DFT results

We ran DFT-PBEsol on V$_3$As$_2$Se$_3$ (P$\bar{6}$2m) (remark: not the ground state) and found that its magnetic moment is 0.38 μB/atom.
We ran DFT-PBE on LuNi$_5$ (P6/mmm) (+3.38% shear strain between [0001] and [11-20]) and found that its density of states within about 0.2 eV of the Fermi level is 1.023 states/eV per atom, its spin polarisation near the Fermi level is -32.87 %, its largest spin moment on one atom is 0.371 μB, its energy relative to the unstrained cell is 3.384 meV/atom and its shear stress is 2.392 GPa.
When PbNbCSn (P3m1) (at 2 GPa) is calculated with PET-MAD-S 1.6 (machine-learned potential), the volume is 20.6 Å³/atom.
When SnGe2SiO8 (C2/m) (+1% uniaxial strain along [001]) is calculated with r2SCAN+rVV10, the calculated smallest direct gap is 2.529 eV.
When In$_4$Ga$_4$SSe$_7$ (P3m1) (at 4 GPa) is calculated with PBE+D3(BJ), the electron effective mass is 0.09 m_e.
When TlAu$_3$S$_2$ (C2/m) (on the lattice of KAu3S2) is calculated with DFT-PBE (remark: doubtful: it relaxed to a cell whose proportions differ from the given one's by over 8%), the calculated smallest direct gap is 1.045 eV.
When SnGe$_3$ (P$\bar{3}$m1) (-0.8% biaxial strain in the (0001) plane) is calculated with DFT-PBEsol, the lattice constant a is 4.129 Å, the lattice constant c is 13.74 Å, the density is 5.510 g/cm³, the mean distance to the nearest neighbour is 2.497 Å, the shortest distance from Ge to its first shell of neighbours is 2.458 Å and the longest distance from Ge to its first shell of neighbours is 2.583 Å.
We ran EAM (force field) on WPt (P4/mmm) (-1.5% uniaxial strain along [110]) and found that its volume is 16.6 Å³/atom.
We ran DFT-PBE on Ru3Ag (Cmmm) (remark: doubtful: it includes the strain energy of another functional's geometry) and found that its formation energy is 0.56 eV/atom.
When NaCdO$_2$ (R$\bar{3}$m) is calculated with DFT-PBEsol, the lattice constant a is 3.285 Å, the lattice constant c is 16.38 Å, the density is 5.446 g/cm³ and the mean distance to the nearest neighbour is 2.296 Å.
When CdZn$_6$O$_7$ (Imm2) is calculated with DFT (LDA), the formation energy is -1.76 eV/atom.
We ran DFT-PBEsol on Y$_3$AlO$_6$ (R3) and found that its electron effective mass is 0.53 m_e.
When GeSi$_3$ (Pmm2) (at 3 GPa) is calculated with DFT (LDA) (remark: doubtful: the gap is so narrow that the bands may be inverted), the electron effective mass is 0.32 m_e.
When SnZnTe$_2$ (R$\bar{3}$m) is calculated with SCAN (remark: doubtful: it includes the strain energy of another functional's geometry), the formation energy is -0.16 eV/atom.
We ran PET-MAD-S 1.6+D3(BJ) (machine-learned potential) on BiSbTe3 (R3m) (+1.5% uniaxial strain along [11-20]) and found that its volume is 34.1 Å³/atom.
We ran DFT-PBEsol on Na4Ag4SeSTe2 (I4mm) and found that its volume is 22.5 Å³/atom.